Simulation summary

| Formula | Space group | Method | Remark | Stiffness matrix element C11 [GPa] | Stiffness matrix element C12 [GPa] | Stiffness matrix element C13 [GPa] | Stiffness matrix element C22 [GPa] | Stiffness matrix element C23 [GPa] | Stiffness matrix element C33 [GPa] |
|---|---|---|---|---|---|---|---|---|---|
| Cu1 Ge2 O6 Zn1 | C2/c, No. 15 | r2SCAN | elastically unstable | 194 | 75.2 | 69.8 | 164 | 108 | 250 |